Computed values

When Pd6ZnSi in I4/mmm is calculated with PET-OMat-S (machine-learned potential) (remark: without LO-TO splitting), the highest-frequency Γ mode without LO–TO splitting is 267 cm^-1.
When Ge2SnF8 in C2/m is calculated with rVV10 (remark: without LO-TO splitting), the highest-frequency Γ mode without LO–TO splitting is 518 cm^-1.
When MgLaAg2 in P63/mmc is calculated with PET-OMat-S (machine-learned potential) (remark: without LO-TO splitting), the highest-frequency Γ mode without LO–TO splitting is 212 cm^-1.
When MgMnPd6 in I4mm is calculated with PBEsol (remark: without LO-TO splitting), the highest-frequency Γ mode without LO–TO splitting is 265 cm^-1.
We ran PBEsol on HfNi2Si2 in P4/nmm (remark: without LO-TO splitting) and found that its highest-frequency Γ mode without LO–TO splitting is 456 cm^-1.
We ran PBEsol on ScTi4Rh5 in P4/mmm (remark: without LO-TO splitting) and found that its highest-frequency Γ mode without LO–TO splitting is 294 cm^-1.
We ran PBEsol on Ta4RhCo in P4/mcc (remark: without LO-TO splitting) and found that its highest-frequency Γ mode without LO–TO splitting is 347 cm^-1.
When Au5Ag2Al in Pbam is calculated with EAM (force field) (remark: without LO-TO splitting), the highest-frequency Γ mode without LO–TO splitting is 227 cm^-1.